DFT results

* 4H-carborundum, point defect Mg_{i}, 4H polytype, charge +2, no free-carrier scattering, 1e20 defects/cm³, averaged over directions: PBEsol (partly with r2SCAN force constants) + T-matrix and Boltzmann transport (remark: the same calculation in r2SCAN missed its lab check on dopants that give free carriers; the defect's scattering is probably a little low; from a small supercell, whose images affect the defect strongly) drop in κ_lat at room temperature 38 %, increase in inverse thermal conductivity at room temperature 1.4 m K/kW
* gallium(III) nitride, point defect Al_{i}, charge +3, no free-carrier scattering, 1e20 defects/cm³, averaged over directions: HSE06 (partly with r2SCAN force constants) + T-matrix and Boltzmann transport (remark: the same calculation in r2SCAN missed its lab check on dopants that give free carriers; the defect's scattering is probably a little low) drop in κ_lat at room temperature 67 %, increase in inverse thermal conductivity at room temperature 8.6 m K/kW
* α-aluminium oxide [No. 167], point defect Pb_{Al}, charge +1, no free-carrier scattering, 1e20 defects/cm³, averaged over directions: r2SCAN + T-matrix and Boltzmann transport (remark: this method missed its lab check on dopants that give free carriers; the defect's scattering is probably a little low; may not be converged in the phonon mesh) drop in κ_lat at room temperature 35 %, increase in inverse thermal conductivity at room temperature 14 m K/kW
* indium(III) arsenide, point defect Ca_{In}, charge -1, no free-carrier scattering, 1e20 defects/cm³: HSE06 (partly with r2SCAN force constants) + T-matrix and Boltzmann transport (remark: the same calculation in r2SCAN missed its lab check on dopants that give free carriers; the defect's scattering is probably a little low) drop in κ_lat at room temperature 53 %, increase in inverse thermal conductivity at room temperature 41 m K/kW
* wurtzite AlN [P63mc], As on N's site, charge +2, 2 unpaired electrons, no free-carrier scattering, 1e20 defects/cm³, averaged over directions: HSE06 (partly with r2SCAN force constants) + T-matrix and Boltzmann transport (remark: the same calculation in r2SCAN missed its lab check on dopants that give free carriers; the defect's scattering is probably a little low; leaves out scattering by the defect's spin or reorientation; rough, as its electronic state depends on the k-points) drop in κ_lat at room temperature 76 %, increase in inverse thermal conductivity at room temperature 9.4 m K/kW
* rhombohedral IGZO [No. 160], point defect Ta_{In}, ordered model, charge +2, no free-carrier scattering, 1e20 defects/cm³, averaged over directions: PBEsol (partly with r2SCAN force constants) + T-matrix and Boltzmann transport (remark: the same calculation in r2SCAN missed its lab check on dopants that give free carriers; the defect's scattering is probably a little low; the real, disordered material conducts heat much less well; probably a little high, from the phonon mesh) drop in κ_lat at room temperature 19 %, increase in inverse thermal conductivity at room temperature 10 m K/kW
* elemental silicon, point defect S_{Si}, charge +1, 1 unpaired electron, no free-carrier scattering, 1e20 defects/cm³: PBEsol (partly with r2SCAN force constants) + T-matrix and Boltzmann transport (remark: the same calculation in r2SCAN missed its lab check on dopants that give free carriers; leaves out scattering by the defect's spin or reorientation; from a small supercell, whose images affect the defect strongly) drop in κ_lat at room temperature 46 %, increase in inverse thermal conductivity at room temperature 6.4 m K/kW
* beta-trisilicon tetranitride, point defect P_{Si}, charge +1, no free-carrier scattering, 1e20 defects/cm³, averaged over directions: r2SCAN + T-matrix and Boltzmann transport (remark: this method missed its lab check on dopants that give free carriers; the defect's scattering is probably a little low; this method makes the pure crystal's conductivity far too high; a defect's relative effect may be much too large) drop in κ_lat at room temperature 8.1 %
* zinc-blende boron nitride, point defect W_{B}, charge +1, 2 unpaired electrons, no free-carrier scattering, 1e20 defects/cm³: HSE06 (partly with r2SCAN force constants) + T-matrix and Boltzmann transport (remark: the same calculation in r2SCAN missed its lab check on dopants that give free carriers; the defect's scattering is probably a little low; leaves out scattering by the defect's spin or reorientation; from a small supercell, whose images affect the defect strongly) drop in κ_lat at room temperature 67 %, increase in inverse thermal conductivity at room temperature 2.2 m K/kW
* magnesia, point defect F_{i}, charge -1, no free-carrier scattering, 1e20 defects/cm³: r2SCAN + T-matrix and Boltzmann transport (remark: this method missed its lab check on dopants that give free carriers; the defect's scattering is probably a little low; may not be converged in the phonon mesh) drop in κ_lat at room temperature 34 %, increase in inverse thermal conductivity at room temperature 9.7 m K/kW
* monoclinic gallia, point defect P_{O}, threefold (two tetrahedral Ga neighbors) O site, charge -1, P relaxed off the site, no free-carrier scattering, 1e20 defects/cm³, averaged over directions: HSE06 (partly with r2SCAN force constants) + T-matrix and Boltzmann transport (remark: the same calculation in r2SCAN missed its lab check on dopants that give free carriers; the defect's scattering is probably a little low; probably a little high, from the phonon mesh) drop in κ_lat at room temperature 21 %, increase in inverse thermal conductivity at room temperature 17 m K/kW
* diamond (carbon), point defect Cu_{C}, neutral, 3 unpaired electrons, 1e20 defects/cm³: PBEsol (partly with r2SCAN force constants) + T-matrix and Boltzmann transport (remark: the same calculation in r2SCAN missed its lab check; leaves out scattering by the defect's spin or reorientation; from a small supercell, whose images affect the defect strongly) drop in κ_lat at room temperature 74 %, increase in inverse thermal conductivity at room temperature 1.3 m K/kW
* gallium(III) arsenide, point defect Y_{Ga}, neutral, 1e20 defects/cm³: HSE06 (partly with r2SCAN force constants) + T-matrix and Boltzmann transport (remark: the same calculation in r2SCAN missed its lab check; from a small supercell, whose images affect the defect strongly) drop in κ_lat at room temperature 50 %, increase in inverse thermal conductivity at room temperature 22 m K/kW
* zinc(II) oxide, point defect F_{O}, charge +1, no free-carrier scattering, 1e20 defects/cm³, averaged over directions: r2SCAN + T-matrix and Boltzmann transport (remark: this method missed its lab check on dopants that give free carriers; the defect's scattering is probably a little low) drop in κ_lat at room temperature 17 %, increase in inverse thermal conductivity at room temperature 4.1 m K/kW
* gallium(III) phosphide, point defect C_{Ga}, charge -1, C relaxed off the site, no free-carrier scattering, 1e20 defects/cm³: HSE06 (partly with r2SCAN force constants) + T-matrix and Boltzmann transport (remark: the same calculation in r2SCAN missed its lab check on dopants that give free carriers; the defect's scattering is probably a little low; from a small supercell, whose images affect the defect strongly) drop in κ_lat at room temperature 63 %, increase in inverse thermal conductivity at room temperature 15 m K/kW